First-principles data

At the RPBE on rescaled r2SCAN geometries level, an unsupported 1.53-nm-thick nanosheet with (111) faces, made of cobalt disilicide [Fm-3m] (15 atomic layers thick, terminated on each side by Si 0.77 Å above the next Co plane before relaxation, current in the [10-1] direction at 300 K) (remark: not checked against measurements) shows a ballistic conductance per unit width at E − EF = -0.2 eV of 16.7 G₀/nm, a ballistic conductance per unit width at E − EF = -0.1 eV of 15.8 G₀/nm, a ballistic conductance per unit width at E − EF = +0.1 eV of 14.7 G₀/nm and a ballistic conductance per unit width at E − EF = +0.2 eV of 12.7 G₀/nm.

According to PBEsol on rescaled r2SCAN geometries, a free-standing 1.82 nm thick (110) film of NiAl [Pm-3m] (9 atomic layers, with 8.6 H atoms/nm² adsorbed in an ordered layer on the top face, 300 K, current along [001]) (remark: not checked against measurements) has a ballistic conductance normalised to width of 18.7 G₀/nm, a G_ballistic/A of 0.797 ×10¹⁵ S/m², a ballistic conductance per unit area normalised by its bulk value of 0.802, a (σ/τ)/(σ/τ)_bulk at equal constant τ of 0.626 and a G_bal/G_bal,clean along the same crystal direction of 0.795.

At the r²SCAN level, an unsupported 1.95-nm-thick nanosheet with (001) faces, made of tungsten disilicide [I4/mmm] (15 atomic layers thick, terminated on each side by Si 1.29 Å above the next W plane before relaxation, current in the [010] direction at 300 K) (remark: not checked against measurements) shows a ballistic conductance normalised to width of 5.73 G₀/nm, a G_ballistic/A of 0.227 ×10¹⁵ S/m², a ballistic conductance per unit area normalised by its bulk value of 1.77 and a (σ/τ)/(σ/τ)_bulk at equal constant τ of 1.37.

According to PBEsol + non-self-consistent spin-orbit coupling on rescaled r2SCAN geometries, an unsupported 2.16-nm-thick nanosheet with (0001) faces, made of tantalum mononitride [P-6m2] (thickness 15 atomic layers, two Ta-terminated surfaces, T = 300 K, I ∥ [1-100]) (remark: not checked against measurements; functionals differ widely on its moments) has a ballistic conductance normalised to width of 8.37 G₀/nm, a G_ballistic/A of 0.301 ×10¹⁵ S/m², a ballistic conductance per unit area normalised by its bulk value of 15.9 and a (σ/τ)/(σ/τ)_bulk at equal constant τ of 15.3.

According to RPBE on rescaled r2SCAN geometries, an unsupported 0.99-nm-thick nanosheet with (110) faces, made of copper dialuminide [I4/mcm] (9-layer slab, Al-terminated on both sides, outermost Al–Al interlayer spacing 1.35 Å before relaxation, ordered H adlayer on the top surface at 4.9 atoms/nm², transport along [001] at 300 K) (remark: not checked against measurements) has a ballistic conductance per unit width at E − EF = -0.2 eV of 7.68 G₀/nm, a ballistic conductance per unit width at E − EF = -0.1 eV of 8.51 G₀/nm, a ballistic conductance per unit width at E − EF = +0.1 eV of 7.44 G₀/nm and a ballistic conductance per unit width at E − EF = +0.2 eV of 6.86 G₀/nm.

At the r2SCAN on rescaled PBEsol geometries level, an unsupported 0.2-nm-thick nanosheet with (0001) faces, made of cobalt [P6_3/mmc] (1 monolayer, 300 K, transport along [1-100]) (remark: not checked against measurements) shows a ballistic conductance per unit width at E − EF = -0.2 eV of 6.15 G₀/nm, a ballistic conductance per unit width at E − EF = -0.1 eV of 6.40 G₀/nm, a ballistic conductance per unit width at E − EF = +0.1 eV of 5.74 G₀/nm and a ballistic conductance per unit width at E − EF = +0.2 eV of 5.62 G₀/nm.

At the RPBE on rescaled r2SCAN geometries level, an unsupported 0.85-nm-thick nanosheet with (0001) faces, made of ruthenium metal [P6_3/mmc] (conduction along [11-20] at 300 K, 4 atomic planes thick) (remark: not checked against measurements) shows a ballistic conductance normalised to width of 20.0 G₀/nm, a G_ballistic/A of 1.80 ×10¹⁵ S/m², a ballistic conductance per unit area normalised by its bulk value of 1.25 and a (σ/τ)/(σ/τ)_bulk at equal constant τ of 0.977.

At the PBEsol + non-self-consistent spin-orbit coupling on rescaled r2SCAN geometries level, an unsupported 0.8-nm-thick nanosheet with (0001) faces, made of molybdenum phosphide [P-6m2] (5 atomic layers, Mo-terminated on both sides, ordered F adlayer of 5.5 atoms/nm² on the top surface, T = 300 K, transport along [1-100]) (remark: not checked against measurements) shows a ballistic conductance normalised to width of 7.42 G₀/nm, a G_ballistic/A of 0.728 ×10¹⁵ S/m², a ballistic conductance per unit area normalised by its bulk value of 1.18 and a (σ/τ)/(σ/τ)_bulk at equal constant τ of 0.510.

According to PBEsol on rescaled r2SCAN geometries, an unsupported 1.11-nm-thick nanosheet with (100) faces, made of tungsten [Im-3m] (conduction along [011] at 300 K, 7 atomic planes thick) (remark: not checked against measurements; the relaxation wasn't fully converged; functionals differ widely on its moments) has a ballistic conductance per unit width at E − EF = -0.2 eV of 10.6 G₀/nm, a ballistic conductance per unit width at E − EF = -0.1 eV of 12.0 G₀/nm, a ballistic conductance per unit width at E − EF = +0.1 eV of 14.0 G₀/nm and a ballistic conductance per unit width at E − EF = +0.2 eV of 14.2 G₀/nm.

At the PBEsol on rescaled r2SCAN geometries level, an unsupported 1.15-nm-thick nanosheet with (111) faces, made of tantalum metal [Im-3m] (conduction along [1-21] at 300 K, 12 atomic planes thick) (remark: not checked against measurements; functionals differ widely on its moments) shows a ballistic conductance normalised to width of 8.96 G₀/nm, a G_ballistic/A of 0.610 ×10¹⁵ S/m², a ballistic conductance per unit area normalised by its bulk value of 0.338 and a (σ/τ)/(σ/τ)_bulk at equal constant τ of 0.117.

According to PBEsol on rescaled r2SCAN geometries, an unsupported 0.62-nm-thick nanosheet with (100) faces, made of gold [Fm-3m] (conduction along [011] at 300 K, 3 atomic planes thick) (remark: not checked against measurements) has a ballistic conductance normalised to width of 7.86 G₀/nm, a G_ballistic/A of 0.994 ×10¹⁵ S/m², a ballistic conductance per unit area normalised by its bulk value of 1.08 and a (σ/τ)/(σ/τ)_bulk at equal constant τ of 1.10.

At the PBEsol on rescaled r2SCAN geometries level, an unsupported 0.17-nm-thick nanosheet with (010) faces, made of nickel monosilicide [Pnma] (1 monolayer, 300 K, transport along [100]) (remark: not checked against measurements; as cut, the layer is separate chains rather than a bonded sheet; partly reconstructed from the ideal cut) shows a ballistic conductance normalised to width of 2.15 G₀/nm, a G_ballistic/A of 0.999 ×10¹⁵ S/m², a ballistic conductance per unit area normalised by its bulk value of 1.53 and a (σ/τ)/(σ/τ)_bulk at equal constant τ of 0.880.

According to r2SCAN on rescaled PBEsol geometries, an unsupported 1.2-nm-thick nanosheet with (110) faces, made of cobalt aluminide [Pm-3m] (6 layers of atoms, upper face decorated with ordered hydrogen adatoms (8.9 nm⁻²), J ∥ [001], T = 300 K) (remark: not checked against measurements) has a ballistic conductance normalised to width of 9.07 G₀/nm, a G_ballistic/A of 0.587 ×10¹⁵ S/m², a ballistic conductance per unit area normalised by its bulk value of 1.41, a (σ/τ)/(σ/τ)_bulk at equal constant τ of 1.11 and a G_bal/G_bal,clean along the same crystal direction of 0.857.

According to RPBE on rescaled r2SCAN geometries, an unsupported 1.35-nm-thick nanosheet with (110) faces, made of metallic rhodium [Fm-3m] (conduction along [1-10] at 300 K, 10 atomic planes thick) (remark: not checked against measurements; functionals differ widely on its moments) has a ballistic conductance per unit width at E − EF = -0.2 eV of 29.6 G₀/nm, a ballistic conductance per unit width at E − EF = -0.1 eV of 30.2 G₀/nm, a ballistic conductance per unit width at E − EF = +0.1 eV of 28.6 G₀/nm and a ballistic conductance per unit width at E − EF = +0.2 eV of 30.9 G₀/nm.

According to RPBE on rescaled r2SCAN geometries, an unsupported 4.04-nm-thick nanosheet with (111) faces, made of nickel disilicide [Fm-3m] (39 atomic layers thick, terminated on each side by Si 0.78 Å above the next Ni plane before relaxation, current in the [1-21] direction at 300 K) (remark: not checked against measurements) has a ballistic conductance per unit width at E − EF = -0.2 eV of 23.5 G₀/nm, a ballistic conductance per unit width at E − EF = -0.1 eV of 25.2 G₀/nm, a ballistic conductance per unit width at E − EF = +0.1 eV of 28.8 G₀/nm and a ballistic conductance per unit width at E − EF = +0.2 eV of 30.2 G₀/nm.

According to RPBE on rescaled r2SCAN geometries, an unsupported 0.64-nm-thick nanosheet with (100) faces, made of titanium mononitride [Fm-3m] (3 layers of atoms, upper face decorated with ordered fluorine adatoms (5.6 nm⁻²), J ∥ [011], T = 300 K) (remark: not checked against measurements) has a ballistic conductance per unit width at E − EF = -0.2 eV of 7.40 G₀/nm, a ballistic conductance per unit width at E − EF = -0.1 eV of 7.26 G₀/nm, a ballistic conductance per unit width at E − EF = +0.1 eV of 7.61 G₀/nm and a ballistic conductance per unit width at E − EF = +0.2 eV of 8.96 G₀/nm.